First-principles data

amorphous In-Ga-O with In:Ga = 1:5, O atom (bonded to 1 In and 2 Ga; to 1 In and 3 Ga without the defect; 3.50 Å from the defect) at interstitial H (charge -1; as a hydroxyl; nearest metals Ga at 2.4 Å, Ga at 2.6 Å, Ga at 2.7 Å, Ga at 2.7 Å and Ga at 2.8 Å) | DFT (r2SCAN) (remark: such values missed their lab check; a learned potential made the glass; metals trap two of the electrons, and in HSE06 such forms are almost never as stable as charge +1) | nuclear quadrupole coupling constant C_Q of ¹⁷O: 5.77 MHz | EFG asymmetry parameter η: 0.44